First-principles data

Task: estimate the r2SCAN+D4 result for HgF2 [P63mc].
Answer: E_form -1.6 eV per atom
As measured, HgF2 (Fm-3m) has a formation enthalpy of -1.4 eV/atom (298 K).

Task: estimate the r²SCAN result for AgSbSe2 [R-3m].
Answer: E_form -0.2 eV per atom
In experiments on AgSbSe2 (Fm-3m), the formation enthalpy is -91 kJ/mol (298 K, EMF).

Task: estimate the r²SCAN result for YNiPt4 [P-6m2].
Answer: theoretical density 14.91 g cm⁻³, ΔE vs. competing phases 82 meV atom⁻¹, cohesive energy of the solid 5.92 eV per atom and N(EF) 0.70 per eV per atom

Task: estimate the r²SCAN result for TlNbO3 [Pm-3m].
Answer: conduction-band density of states effective mass 3.66 m₀, lightest principal electron mass 0.48 m₀, m*e along the heaviest axis 0.48 m₀, energy separation to the next conduction band at the CBM 2.36 eV, hole DOS mass 1.27 m₀ and effective hole mass mh* along the direction of smallest mass 0.51 m₀

Task: estimate the r2SCAN+rVV10 result for SbI3 [R-3c].
Answer: total magnetic moment per atom 0.0 μB per atom

Task: estimate the r²SCAN result for Ag3TaTe4 [P-43m].
Answer: average electron effective mass 1.18 m₀

Q: What does r²SCAN give for Sc2TiN3 [P-3m1]?
A: The cell volume per atom is 11 Å^3/atom.

Task: estimate the HSE result for GeF2 [P212121].
Answer: total magnetic moment per atom 0.0 μB per atom